DFT results

r2SCAN predicts that intermetallic Th2Pd2In [P4/mbm] has a magnitude of the Pd quadrupole coupling constant of 197 MHz, a highest nuclear quadrupole resonance frequency of palladium of 57.9 MHz, an electric field gradient V_zz at In of 7.07 ×10²¹ V/m², an electric field gradient asymmetry η at the indium nucleus of 0.00, a magnitude of the In quadrupole coupling constant of 132 MHz and a highest nuclear quadrupole resonance frequency of indium of 22.0 MHz.

r2SCAN gives radium cadmium ruthenium oxide (Ra2CdRuO6) [Fm-3m] a magnitude of the Ru quadrupole coupling constant of 76.9 MHz, a highest nuclear quadrupole resonance frequency of ruthenium of 23.1 MHz, an electric field gradient V_zz at O of 7.12 ×10²¹ V/m², an electric field gradient asymmetry η at the oxygen nucleus of 0.34, a magnitude of the O quadrupole coupling constant of 4.40 MHz and a highest nuclear quadrupole resonance frequency of oxygen of 1.29 MHz.

r2SCAN gives Gd2SCl4 [C2/c] a magnitude of the S quadrupole coupling constant of 2.93 MHz and a highest nuclear quadrupole resonance frequency of sulfur of 1.48 MHz.

r²SCAN+U+rVV10 predicts that (NH4)2CrF6 [P-3m1] has a magnitude of the Cr quadrupole coupling constant of 40.1 MHz, a highest nuclear quadrupole resonance frequency of chromium of 20.1 MHz, an electric field gradient V_zz at F of 9.40 ×10²¹ V/m² and an electric field gradient asymmetry η at the fluorine nucleus of 0.36.